DFT results

With DFT-HSE06, we obtain for monoclinic AgBS4O14 in P21/c a calculated E_gap of 5.93 eV.
With DFT-HSE06, we obtain for monoclinic Na3La2NpTe6 in C2/m a calculated E_gap of 1.81 eV.
With DFT-HSE06, we obtain for Mg4NF5 in C2/m a calculated E_gap of 3.59 eV.
Calculations on orthorhombic Cs3Cu2Cl5 in Pnma with DFT-HSE06 yield a calculated E_gap of 4.24 eV.